DFT results

A Xe atom (no bond to the surface) of reacted XeF2 (split into Xe (with no bond to the surface) and 2 × F (on Si)) on amorphous Si3N4 with NH2 and NH surface densities of 4.3 and 4.3 nm⁻², respectively (surface coverage 0.86 nm⁻²) was studied in HSE06 ΔSCF on r2SCAN+rVV10 geometries (remark: not checked against measurements; one small patch, and a learned potential made the glass; the surface is metastable, as it has a lower form; other products may be lower), where its core-level Xe 3d5/2 binding-energy shift (relative to Xe bonded to 2 F in gaseous XeF2) equals -4.75 eV.
Within HSE06 ΔSCF on r2SCAN+rVV10 geometries, a Xe atom (in FXe; bonded to F, and to O of the surface) of reacted XeF2 (split into FXe (on O) and F (on Si)) on amorphous SiO2 surface with OH at an areal density of 4.1 nm⁻² (surface coverage 0.69 nm⁻²) (remark: not checked against measurements; one small patch, and a learned potential made the glass; the surface is metastable, as it has a lower form; other products may be lower; less sure, as electrons probably drifted into a level that the hole pulls down) is found to have a core-level Xe 3d5/2 binding-energy shift (relative to Xe bonded to 2 F in gaseous XeF2) of -1.32 eV.
Within HSE06 ΔSCF on r2SCAN+rVV10 geometries, a Xe atom (bonded to Hf of the surface) of reacted XeF2 (split into Xe (on Hf) and 2 × F (on Hf)) on clean m-HfO2(-111) (surface coverage 0.76 nm⁻²) (remark: not checked against measurements; other products may be lower) is found to have a core-level Xe 3d5/2 binding-energy shift (relative to Xe bonded to 2 F in gaseous XeF2) of -4.04 eV.
Within RPBE ΔSCF on r2SCAN+rVV10 geometries, a Xe atom (no bond to the surface) of reacted XeF2 (split into Xe (with no bond to the surface) and 2 × F (on Si)) on bare CoSi2(111) slab whose topmost trilayer is Si–Co–Si (surface coverage 0.91 nm⁻²) (remark: not checked against measurements; other products may be lower) is found to have a core-level Xe 3d5/2 binding-energy shift (relative to Xe bonded to 2 F in gaseous XeF2, after adding the adsorbate-free surface's work function) of -4.59 eV.